First-principles data

According to r²SCAN, a (110)-oriented surface of AgCa (Cmcm, No. 63) (terminated by Ag over Ca) has an outward displacement of the outermost Ag atoms relative to the slab centre of -0.23 Å.
According to r²SCAN, a (001)-oriented surface of gamma-copper divanadate (terminated by Cu over O) has an outward displacement of the outermost Cu atoms relative to the slab centre of -1.03 Å.
According to r²SCAN, a (001)-oriented surface of As₂GeSc₄Se (P2/m, No. 10) (terminated by a half-occupied layer of AsSe over 2 Sc) has an outward displacement of the outermost Se atoms relative to the slab centre of -0.03 Å and an outward displacement of the outermost As atoms relative to the slab centre of -0.07 Å.
According to r²SCAN, the (211) surface of Cu3(AsF6)F6 (Im-3m) (ending in half a plane of Cu over F) has an outward displacement of the outermost Cu atoms relative to the slab centre of -1.16 Å.
According to r²SCAN, a (011̄)-oriented surface of BrLuMoO₄ (P1̄, No. 2) (terminated by O over Br and Lu) has an outward displacement of the outermost O atoms relative to the slab centre of -0.04 Å.
At the r2SCAN+rVV10 level, a (010)-oriented surface of AlBa₂InSe₅ (Cmc2₁, No. 36) (terminated by In over Se) shows an outward displacement of the outermost In atoms relative to the slab centre of -0.76 Å.
According to r²SCAN, a (110)-oriented surface of sodalite-type Mg₄N₁₂P₆S (terminated by a half-occupied layer of P over 2 N) has an outward displacement of the outermost P atoms relative to the slab centre of 0.05 Å.
According to r²SCAN, the (110) surface of Sb2O5 (C2/c) (ending in O over SbO) has an outward displacement of the outermost O atoms relative to the slab centre of 0.08 Å.
At the r²SCAN level, the (111) surface of Heusler Ni2MnSn (Fm-3m) (ending in half a plane of Mn over Ni) shows an outward displacement of the outermost Mn atoms relative to the slab centre of -0.19 Å.
According to r2SCAN+rVV10, a (130)-oriented surface of AuRbSe₃U (Cmcm, No. 63) (terminated by Au over Rb) has an outward displacement of the outermost Au atoms relative to the slab centre of -0.50 Å.
According to r2SCAN+U, the (0001) surface of NiAs2O6 (P-31m) (ending in half a plane of Ni over 3 O) has an outward displacement of the outermost Ni atoms relative to the slab centre of -0.58 Å.
At the r2SCAN+rVV10 level, a (0001)-oriented surface of ilmenite-type O₃SnTi (terminated by Sn over 3 O) shows an outward displacement of the outermost Sn atoms relative to the slab centre of 0.01 Å.
According to r²SCAN, the (100) surface of YbRh (Pm-3m) (ending in half a plane of Rh over Yb) has an outward displacement of the outermost Rh atoms relative to the slab centre of -0.45 Å.
According to r²SCAN, a (101̄0)-oriented surface of B₄Rh₅ (P6₃/mmc, No. 194) (terminated by Rh (out of Rh₃B₄) over 2 B (out of Rh₃B₄), a half-occupied layer of Rh, Rh₃B₂ (out of Rh₃B₄), Rh₂B₄ (out of Rh₃B₄) and 4 Rh) has an outward displacement of the outermost Rh atoms relative to the slab centre of -0.15 Å.
At the r²SCAN level, the (010) surface of CuWO3F2 (P21/m) (ending in half a plane of Cu over OF) shows an outward displacement of the outermost Cu atoms relative to the slab centre of -1.53 Å.
According to r2SCAN+rVV10, a (0001)-oriented surface of AgS₃Sn₂Te (R3̄m, No. 166) (terminated by a half-occupied layer of Sn over Te) has an outward displacement of the outermost Sn atoms relative to the slab centre of -0.43 Å.
According to r²SCAN, a (110)-oriented surface of Al₁₈Cr₂Mg₃ (Fd3̄m, No. 227) (terminated by a half-occupied layer of MgCr over 2 Al) has an outward displacement of the outermost Mg atoms relative to the slab centre of -0.20 Å and an outward displacement of the outermost Cr atoms relative to the slab centre of 0.01 Å.
At the r²SCAN level, a (010)-oriented surface of B₃La₂Na₃O₉ (Amm2, No. 38) (terminated by LaB over O) shows an outward displacement of the outermost La atoms relative to the slab centre of -0.08 Å and an outward displacement of the outermost B atoms relative to the slab centre of -0.29 Å.
According to r²SCAN, a (110)-oriented surface of MgCu2-type Fe₂Sc (terminated by a half-occupied layer of Fe over ScFe) has an outward displacement of the outermost Fe atoms relative to the slab centre of -0.13 Å.
According to r²SCAN, a (011̄2)-oriented surface of ordered Ca₂Ge₀.₅Si₀.₅ (R3̄m, No. 166) (terminated by 2 Ca over GeSi) has an outward displacement of the outermost Ca atoms relative to the slab centre of -0.03 Å.
According to r²SCAN, a (001)-oriented surface of Ca₂FeN₂ (C2/m, No. 12) (terminated by Ca over N) has an outward displacement of the outermost Ca atoms relative to the slab centre of -0.03 Å.
According to r²SCAN, a (010)-oriented surface of ε-Cu₃Sn (Cmcm, No. 63) (terminated by Sn over Cu, 2 Cu, 2 Cu, Cu, Sn, Sn, Cu, 2 Cu, 2 Cu and Cu) has an outward displacement of the outermost Sn atoms relative to the slab centre of 0.05 Å.
At the r²SCAN level, the (201) surface of YSc3O6 (Ia-3) (ending in O over ScO, Sc and 4 O) shows an outward displacement of the outermost O atoms relative to the slab centre of 0.01 Å.
At the r2SCAN+U+rVV10 level, a (110)-oriented surface of dirubidium manganese tetrachloride (I4/mmm, No. 139) (terminated by a half-occupied layer of Cl over Rb₂MnCl₂) shows an outward displacement of the outermost Cl atoms relative to the slab centre of -0.14 Å.
According to r²SCAN, a (101̄0)-oriented surface of Al₂EuGe₂ (P3̄m1, No. 164) (terminated by a half-occupied layer of Eu over AlGe) has an outward displacement of the outermost Eu atoms relative to the slab centre of -0.12 Å.
At the r²SCAN level, a (100)-oriented surface of Be₁₃Tm (Fm3̄c, No. 226) (terminated by a half-occupied layer of Tm over 2 Be) shows an outward displacement of the outermost Tm atoms relative to the slab centre of -0.15 Å.
According to r²SCAN, a (102)-oriented surface of Au₂Ba₅In (I4/mcm, No. 140) (terminated by Au over Ba) has an outward displacement of the outermost Au atoms relative to the slab centre of -0.35 Å.
At the r²SCAN level, a (100)-oriented surface of Ga₂LaRh₂ (P4/nmm, No. 129) (terminated by Ga2LaRh2 over Ga2LaRh2) shows an outward displacement of the outermost La atoms relative to the slab centre of -0.20 Å.
According to r²SCAN, a (121)-oriented surface of AuLi₃S₂ (Ibam, No. 72) (terminated by a half-occupied layer of Au over Li) has an outward displacement of the outermost Au atoms relative to the slab centre of -1.27 Å.
According to r²SCAN, a (103)-oriented surface of CaGe₂Pd₂ (I4/mmm, No. 139) (terminated by Pd over Ge) has an outward displacement of the outermost Pd atoms relative to the slab centre of -0.36 Å.
According to r²SCAN, a (111̄)-oriented surface of gold(III) phosphate (C2/c, No. 15) (terminated by O (out of PO₂) over PO (out of PO₂) and O) has an outward displacement of the outermost O atoms relative to the slab centre of -0.84 Å.
At the r²SCAN level, a (112̄0)-oriented surface of Na₂O₁₁Ta₄ (R3̄c, No. 167) (terminated by 2 O (out of TaO₂) over a half-occupied layer of O, 2 Ta, 2 O, Ta (out of TaO₂) and 2 O) shows an outward displacement of the outermost O atoms relative to the slab centre of -0.03 Å.